DFT results

r2SCAN meta-GGA run on Hf₃Zr₂N₅ (C2/m), Ti substituting for Hf (site 2 of 2), 1 in 9 finished: D(E) averaged from about 0.4 eV below to about 0.4 eV above EF = 0.320 states/eV per atom
PBEsol+D3(BJ) run on chalcopyrite AISe(110) slab (I-42d), 8.8 Å film finished: electron affinity = 4.68 eV
GGA-PBEsol run on ZrTiSn2 (Pmn21), (100) surface, 6.3 Å film finished: WF = 3.99 eV
GGA-PBEsol run on ilmenite cadmium metastannate finished: heat of formation = -1.52 eV/atom
GGA-PBE run on Hf₂PbSi₃N₈ (C2) finished: electron band mass = 0.46 m₀
MACE-MPA-0 (machine-learned potential) run on HfNbCN (R3m), (11-20) surface, 8.0 Å film finished: surface formation energy = 2.54 J m⁻²
PET-MAD-S 1.6 (machine-learned potential) run on CuRh₃ (Pm-3m) finished: heat of formation = 0.08 eV/atom
revPBE run on tetragonal hafnium(IV) oxide(100) slab, 10.7 Å film (remark: doubtful: it includes the strain energy of another functional's geometry) finished: surface formation energy = 0.79 J m⁻²